{"formula": "BiAu3Te4", "sg": "C2/m", "xc": "DFT-HSE06", "E_f [eV per atom]": -0.09}
{"formula": "ZrNiO3", "sg": "R-3", "xc": "optB88-vdW", "remark": "doubtful: it includes the strain energy of another functional's geometry", "E_f [eV per atom]": -2.49}
{"formula": "ReSnS4", "sg": "R3m", "xc": "HSE06+D3(BJ)", "E_f [eV per atom]": -0.30}
{"formula": "SnHgAg2Se4", "sg": "I-42m", "xc": "PET-MAD-S 1.6 (machine-learned potential)", "E_f [eV per atom]": -0.29}
{"formula": "AgScIrPt", "sg": "F-43m", "xc": "DFT (LDA)", "E_f [eV per atom]": -0.41}
{"formula": "Ir3ScC", "sg": "Pm-3m", "xc": "GAM", "E_f [eV per atom]": -0.09}
{"formula": "PbOs2Ti", "sg": "Fm-3m", "xc": "DFT (LDA)", "E_f [eV per atom]": 0.20}
{"formula": "Ce3Li2NaS6", "sg": "C2/m", "xc": "PET-OMat-S (machine-learned potential)", "E_f [eV per atom]": -1.74}
{"formula": "NbWRhAl", "sg": "P4mm", "xc": "DFT-PBEsol", "E_f [eV per atom]": -0.26}
{"formula": "GaNiAs", "sg": "F-43m", "xc": "DFT (LDA)", "E_f [eV per atom]": -0.31}
{"formula": "Ga6HfSc", "sg": "P4/mmm", "xc": "DFT-r2SCAN", "E_f [eV per atom]": -0.46}
{"formula": "Sr2CaMg6Sb6", "sg": "P-31m", "xc": "PET-OMat-S (machine-learned potential)", "E_f [eV per atom]": -0.73}
{"formula": "Al2InScO6", "sg": "P-3m1", "xc": "MACE-MPA-0 (machine-learned potential)", "E_f [eV per atom]": -2.91}
{"formula": "AgPtSc", "sg": "I4mm", "xc": "PET-OMat-S (machine-learned potential)", "E_f [eV per atom]": -0.74}
{"formula": "Al6N2P2SbAs", "sg": "P1", "xc": "PET-OMAD-S (machine-learned potential)", "E_f [eV per atom]": -0.57}
{"formula": "Mg3Be4Se2Te5", "sg": "R3m", "xc": "DFT-HSE06", "E_f [eV per atom]": -0.74}
{"formula": "OsRuFe2P8", "sg": "C2/m", "xc": "DFT-r2SCAN", "E_f [eV per atom]": -0.52}
{"formula": "Mg2SrP2", "sg": "I4/mmm", "xc": "DFT-PBEsol", "E_f [eV per atom]": -0.85}
{"formula": "ZnAg3CuHf", "sg": "R3m", "xc": "DFT-r2SCAN", "E_f [eV per atom]": 0.15}
{"formula": "Ag2PbSe2", "sg": "I4/mmm", "xc": "DFT-PBEsol", "E_f [eV per atom]": -0.18}
{"formula": "NiCaN", "sg": "P42/mmc", "xc": "DFT-PBEsol", "E_f [eV per atom]": -0.75}
{"formula": "CdScCsCl6", "sg": "P312", "xc": "DFT-HSE06", "E_f [eV per atom]": -1.97}
{"formula": "Co3Ag2Ni", "sg": "C2/m", "xc": "PET-OMat-S (machine-learned potential)", "E_f [eV per atom]": 0.32}
{"formula": "TaZr3CN3", "sg": "Amm2", "xc": "rMS-RPBEl", "remark": "doubtful: it includes the strain energy of another functional's geometry", "E_f [eV per atom]": -1.29}